Computed values

formula	system	functional	cobalt-hydrogen distance in the activated complex (bond being broken) [Å]	magnitude of the imaginary vibrational wavenumber at the saddle point, slab kept rigid [cm-1]	net adsorbate charge at the transition state from Bader analysis [e]	change in forward activation energy on including zero-point energy [eV]
reaction CoH(tmeda)Cl* → Co(tmeda)Cl* + H* on Al/Co-terminated CoAl(110)	tmeda: tetramethylethylenediamine	rev-vdW-DF2	2.54	395	-0.66	-0.04
elementary step CoH(PF3)2* → Co(PF3)2* + H* at the Co/Si-terminated (100) surface of CoSi	-	rev-vdW-DF2	2.92	377	-0.64	-0.05